DFT results

- LiCu2TaS4 in P-42m: r2SCAN+rVV10 net magnetic moment 0.00 μB/atom